* monoclinic HfNbVTiSi8 (Cm), 1 + 1 superlattice: r²SCAN density of states N(E) averaged over approximately EF ± 0.4 eV 0.414 states/eV per atom